First-principles data

Within PBEsol, a (001) slab of cubic MnTe2 in Pa-3 (6.3 Å thick) is found to have a mean NN distance of 2.569 angstrom, an extent of the slab's atomic coordinates along the surface normal of 5.261 angstrom and a shortest interatomic distance of 2.557 angstrom.

Within PBE+D3(BJ), a sheet of InSb in P4/nmm (4 layers) is found to have a work function of 4.6 eV. When InSb (zinc blende, F-43m) is measured, the work function is 4.77 eV.

Sulfur-site chlorine (Cl_S) in rhombohedral MnS in R-3m (site fraction 1/14) was studied in PBEsol, where its substitution energy equals 0.3 eV.

trigonal GeSi2C2Sn in P3m1 was studied in PET-OMAD-S (machine-learned potential), where its elastic stiffness constant C44 equals 59.09 GPa.

Within r²SCAN, nitrogen-site oxygen (O_N) (next to 1 Ga and 5 Sc) in monoclinic Sc3InGa2N6 in Cm (site fraction 1/12) is found to have a cell length a of 16.16 angstrom, a b lattice parameter of 3.126 angstrom, a cell length c of 5.500 angstrom, an average distance from the dopant site to its 6 nearest neighbors of 2.275 angstrom and a change in cell volume per atom of 0.106 %.

Within PBEsol, nickel-site manganese (Mn_Ni) in tetragonal Ni2TlS2 in I4/mmm (site fraction 1/10) is found to have a cell length a of 3.708 angstrom, a cell length c of 12.66 angstrom, an average distance from the dopant site to its 4 nearest neighbors of 2.181 angstrom and a change in cell volume per atom of 0.482 %.

Within PBEsol+D3(BJ), a (11-20) slab of rhombohedral ordered Cd0.5Zn0.5Te in R3m (4.4 Å thick) is found to have a valence band maximum below the vacuum level of 5.4 eV.

Within LDA, a (110) slab of tetragonal InLiO in P4/mmm (6.2 Å thick) is found to have a density of states N(E) averaged over approximately EF ± 0.2 eV of 0.182 states/eV per atom.